Simulation summary

1. MgPtPdAg in Pmmm, neutral Ag-site vacancy (VAg), 32-atom cell: SOGGA11 density of states within about 0.4 eV of the Fermi energy 0.436 states/eV per atom